First-principles data

iridium germanide (IrGe2) (Fm-3m) / PET-OMAD-S (machine-learned potential) / shear modulus (Hill average): 27.91 GPa / Young's modulus (Hill average): 79.15 GPa / elastic constant C11: 201.3 GPa / elastic constant C12: 140.7 GPa / elastic constant C44: 26.42 GPa / Poisson's ratio (Hill average): 0.418
Mg2InPN4 (Pmn21) / PET-OMat-S (machine-learned potential) / bulk modulus: 139 GPa